Simulation summary

r2SCAN+rVV10 gives TlGaAlF7 [C2/m] a shear modulus μ of 36 GPa and a Young modulus of 87 GPa.
r2SCAN gives Th3NiIr2Ga3 [P-62m] a shear modulus μ of 51 GPa and a Young modulus of 135 GPa.